Simulation summary

crystal	theory	remark	εs
glassy Si₀.₇₉Zr₀.₂₁O₂	r2SCAN	a learned potential made the glass	5.46
glassy Si₀.₅B₀.₄₅Li₀.₀₅O₁.₇	r2SCAN	a learned potential made the glass	3.84
amorphous Ti45Ta30Zr25 oxide	r2SCAN	a learned potential made the glass	23.1
glassy HfLuAlOxNy (Hf:Lu:Al = 83:12:5, O:N = 50:50)	r2SCAN	a learned potential made the glass	24.0
amorphous Si63K30P7 oxide	r2SCAN	a learned potential made the glass	5.17
glassy SiAlMgCaOxNy (Si:Al:Mg:Ca = 53:19:18:10, O:N = 82:18)	r2SCAN	a learned potential made the glass	7.73
glassy Si₀.₅₅Al₀.₄₅O₁.₇₇₅	r2SCAN	a learned potential made the glass	5.34
glassy Hf₀.₄₈Sr₀.₂₂La₀.₂Ba₀.₁O₁.₅₈	r2SCAN	a learned potential made the glass	17.2
glassy Si₀.₈₆Al₀.₁₄O₁.₉₃	r2SCAN	a learned potential made the glass	4.11
glassy Si₀.₅₅Al₀.₂₈Y₀.₁₇O₁.₇₇₅	r2SCAN	a learned potential made the glass	7.12
glassy SiAlOxNy (Si:Al = 90:10, O:N = 15:85)	r2SCAN	a learned potential made the glass	7.87
glassy As₆Se₅₈Te₃₆	r2SCAN	a learned potential made the glass	20.3
glassy Se₀.₆S₀.₃As₀.₁	r2SCAN	a learned potential made the glass	7.63
amorphous La50Sc50 oxide	r2SCAN	a learned potential made the glass	23.7
glassy Zr₀.₅La₀.₂₅Nb₀.₂₅O₂	r2SCAN	a learned potential made the glass	23.5
glassy Ge₃₂S₃₈Te₃₀	r2SCAN	a learned potential made the glass	13.2
amorphous Sb41Te31Se23S5	r2SCAN	a learned potential made the glass	39.7
glassy As₆Ge₁₁S₉Se₇₄	r2SCAN	a learned potential made the glass	7.93
glassy Y₀.₄Si₀.₃₉B₀.₁₃Al₀.₀₈O₁.₆₉₅	r2SCAN	a learned potential made the glass	9.39
amorphous La17Te83 oxide	r2SCAN	a learned potential made the glass	22.1
glassy Ge₅S₅Sb₃₄Se₅₆	r2SCAN	a learned potential made the glass	22.2
glassy B₀.₃₉Li₀.₃Si₀.₂₆P₀.₀₅O₁.₃₈	r2SCAN	a learned potential made the glass	5.30
glassy BAlOxNy (B:Al = 65:35, O:N = 76:24)	r2SCAN	a learned potential made the glass	5.68
glassy Sn₀.₆₅In₀.₂₅Ga₀.₁O₁.₈₂	r2SCAN	a learned potential made the glass	14.8